Simulation summary

## In7GaSe4S4 (P1, No. 1), neutral native selenium interstitial, supercell of 32 atoms
r2SCAN+D3(BJ) results
computed maximum gap around the Fermi energy: 0.895 eV
computed highest occupied to lowest unoccupied eigenvalue gap: 0.895 eV

## Cu2Al2SSe3 (C2), Co substituting for Cu, 25% Co
HSE06 results
computed maximum gap around the Fermi energy: 1.642 eV
computed highest occupied to lowest unoccupied eigenvalue gap: 1.642 eV
cell spin magnetic moment: 2 μ_B
maximum spin magnetic moment on a single atom: 1.872 μ_B

## Ga4Al2BP7 (R3m)
r2SCAN+D4 results
computed maximum gap around the Fermi energy: 0.977 eV
computed highest occupied to lowest unoccupied eigenvalue gap: 0.977 eV

## Mg2Pb2Se3Te (P1, No. 1)
DD-RSH-CAM results
computed maximum gap around the Fermi energy: 1.540 eV
computed highest occupied to lowest unoccupied eigenvalue gap: 1.540 eV

## Bi2O2Se (bismuth oxyselenide) (I4/mmm, No. 139), indium substitutional on bismuth, doped with 25% indium
r²SCAN results
computed maximum gap around the Fermi energy: 1.440 eV
computed highest occupied to lowest unoccupied eigenvalue gap: 1.440 eV

## GaS (C2/m)
PBEsol+D3 results
computed maximum gap around the Fermi energy: 1.756 eV
computed highest occupied to lowest unoccupied eigenvalue gap: 1.756 eV
experiment: GaS (phase not stated): band gap 2.53 eV (single crystal, 298 K, indirect)

## Ga5Al3Se7S (P3m1, No. 156)
HSE06+D3(BJ) results
computed maximum gap around the Fermi energy: 1.769 eV
computed highest occupied to lowest unoccupied eigenvalue gap: 1.769 eV

## Rh2O3(II)-type aluminum oxide
DD-r2SCANH results
computed maximum gap around the Fermi energy: 9.522 eV
computed highest occupied to lowest unoccupied eigenvalue gap: 9.522 eV
experiment: Al2O3 (α (sapphire), R-3c): band gap 8.8 eV